- reaction Pt(MeCp)(CH3)3* → Pt(cyclo[C(CH2)CHCHCHCH])(CH3)3* + H* on Pt(111): r2SCAN+rVV10//rev-vdW-DF2 (remark: this method puts whole depositions too far uphill; an adsorbate's ring lies on the surface, and has nearly left its metal) ΔE of reaction with adsorbates at infinite separation -1.67 eV